DFT results

Within r²SCAN's bands fitted to HSE06's (with spin-orbit coupling), Co₂Ti₂ScSb₃ in Pmn2₁ (temperature: 600, bands: hse06, doping: 21) is found to have a bandgap of the input band structure (HSE06 with spin-orbit coupling, negative if the bands overlap) of 0.29 eV.

ScAgOSe in P4/nmm was studied in HSEsol, where its net spin moment equals 0.00 μB per atom.

Rh₅Ga₃O₁₂ in R3 (temperature: 300) was studied in r2SCAN, where its lattice thermal conductivity along [001] at 300 K obtained by solving the BTE with r2SCAN force constants equals 18.11 W/m·K.

NaGeSi5 in Pnma was studied in r2SCAN, where its theoretical band-gap energy equals 0.00 eV.

Within r²SCAN+U, V₂Nb₃O₆ in P6₃/mcm is found to have a formation energy from the elements of -2.31 eV per atom.

Cu₃Ni in Pm3̄m was studied in r²SCAN, harmonic, where its maximum phonon wavenumber at the r2SCAN level equals 278 cm⁻¹, its lowest wavenumber of the cell-doubling phonons calculated with r2SCAN (negative if imaginary) equals 120 cm⁻¹, its r2SCAN first phonon gap ω_top/ω_bottom (no gap = 1) equals 1, its single-axis r.m.s. atomic displacement √⟨u²⟩ of Ni at T = 0 K (r2SCAN meta-GGA) equals 0.0411 Å, its nickel phonon band centre ω_av (r2SCAN) equals 192 cm⁻¹ and its mean force constant of Ni (r2SCAN) equals 137 N/m.

V₂CrAlO₈ in C2/m was studied in r²SCAN+U, where its formation energy from the elements equals -2.57 eV per atom.

Ta₇AlCu₆O₂₂ in R3̄ was studied in r²SCAN+U, where its formation energy from the elements equals -2.54 eV per atom.